Simulation summary

Compound	Case	Functional	Remark	¹⁷O quadrupolar coupling constant C_Q [MHz]
a-InGaZnO4 model prepared by cooling at 3 K/ps	O atom (bonded to 1 In and 3 Zn at 1.93 to 2.16 Å), melt-quench model no. 4, without defects	HSE06 on r2SCAN geometries	such values missed their lab check; a learned potential made the glass; the sign means little, as η is near 1	-2.45